Simulation summary

Crystal & Symmetry & System & Functional & Remark & Shortest B–Si interatomic distance [Å] & k_stretch(B–Si) for the nearest Si [eV/Å²] & Distance between B and its 2nd closest neighboring Si atom [Å] & Radial B–Si force constant kr (2nd closest neighbouring Si atom) [eV/Å²] & 3rd to 5th shortest B–Si interatomic distance [Å] & B–Si bond-stretching force constant k (3rd–5th closest Si atoms) [eV/Å²] \\
\hline
diamond cubic Si & Fd-3m & B interstitial, charge state +1 & DFT-PBEsol & from a small supercell, whose images affect the defect strongly & 2.05 & 6.9 & 2.10 & 5.8 & 2.21 & 2.8 \\